DFT results

Calculations on the gas-phase insertion reaction of SiCl2 with SiCl(CH3)3 giving CH3Si(CH3)2SiCl3 with transition-state theory with Eckart tunneling on r2SCAN-D4//ωB97X-D3(BJ) (remark: the same calculation in ωB97M-V missed its lab check on rates; may be far slower at low pressure) yield a log10 k at 100 °C (high-pressure limit, k in cm³ molecule⁻¹ s⁻¹) of -19.9, a log10 k at 200 °C (high-pressure limit, k in cm³ molecule⁻¹ s⁻¹) of -18.9, a log10 k at 300 °C (high-pressure limit, k in cm³ molecule⁻¹ s⁻¹) of -18.2 and a log10 k at 400 °C (high-pressure limit, k in cm³ molecule⁻¹ s⁻¹) of -17.7.
With ωB97M-V//ωB97X-D3(BJ), we obtain for gaseous SiH3(OSiMe3) (name: (trimethylsiloxy)silane) an E(cation, optimized) − E(cation, neutral geometry) of -0.83 eV.
Calculations on the gas-phase reaction cyclo[CH2CHCHCH2CHCHCHCH] → cyclo[CCCH2CHCHCH2CHCH] + H2 with CCSD(T)//PBE0-D3(BJ) (remark: not checked against measurements) yield a reaction enthalpy at 298 K of 216.6 kJ/mol.
With r2SCAN+rVV10, we obtain for polar orthorhombic (Pca21) HfO2 with Sb on 18.8% of the cation sites and compensating vacancies on 4.69% of the O sites (no applied stress, one quasirandom Hf26Sb6O61 supercell, lowest-energy route found for polarity inversion of 32 f.u., path unconstrained) a volume per cation site at the transition state of 34.61 Å^3 and a computed electronic band gap (at the transition state) of 2.86 eV.